PBEsol on HSE06 geometries run on wurtzite GaN [P63mc], interstitial Rh, charge +2, spin 1/2, about Cs symmetry, nucleus: Ga with 4 N at 1.82 to 2.07 Å and 1 Rh at 2.29 Å, 2.29 Å from the atom with the most spin finished: quadrupole coupling eQVzz/h of ⁶⁹Ga = -66.5 MHz, net spin on the atom (in its Voronoi cell) = -0.002 electrons
HSE06 run on β-Ga2O3, substitutional Os impurity at the Ga site, charge +2, spin 3/2, on the Ga site with 6 O at a mean 2.00 Å, about Cs symmetry, nucleus: Ga with 4 O at 1.82 to 1.92 Å, 3.39 Å from the atom with the most spin finished: quadrupole coupling eQVzz/h of ⁶⁹Ga = 27.2 MHz, field-gradient asymmetry η = 0.04, net spin on the atom (in its Voronoi cell) = 0.005 electrons, net s spin on the atom (in its PAW sphere) = 0.002 electrons, net p spin on the atom (in its PAW sphere) = 0.004 electrons, net d spin on the atom (in its PAW sphere) = 0.002 electrons